Simulation summary

HfTiO4 (Pmn21) by PBE -> calculated widest DOS gap near the Fermi level EF 3.387 eV, calculated HOMO-LUMO energy gap ΔEHL 3.387 eV [expt.: HfTiO4 (orthorhombic, Pbcn): optical gap 3.42 eV (film, annealed, indirect allowed transition, XPS Hf:Ti 0.38:0.62, optical absorption)]
CdZnW2O8 (P2, #3) by PBE -> calculated widest DOS gap near the Fermi level EF 2.947 eV, calculated HOMO-LUMO energy gap ΔEHL 2.947 eV